Calculations on LuIrC (space group P42/mmc) with rev-vdW-DF2 yield a calculated energy gap of 0.0 eV.

Calculations on Mo3S4 (space group Cm) with r²SCAN yield a calculated energy gap of 0.0 eV. In experiments on Mo3S4 (Mo6PbS8 type, R-3), the band gap is 0 eV (a metal, no gap).

Calculations on Mn3(BO3)2 (space group #148) with r2SCAN+U yield a calculated energy gap of 3.4 eV.

With r²SCAN, we obtain for ScCrIrO6 (space group #163) a calculated energy gap of 0.0 eV.

Calculations on MnSeO3 (space group #62) with HSE yield a calculated energy gap of 4.5 eV.

With DD-RSH-CAM with spin-orbit coupling, we obtain for Rb2BaCaBr6 (space group #225) a calculated energy gap of 7.0 eV.

With r²SCAN, we obtain for Bi3ThO4F5 (space group #11) a calculated energy gap of 3.7 eV.

With r²SCAN, we obtain for Ti2TaMnOs4 (space group I4/mmm) a calculated energy gap of 0.0 eV.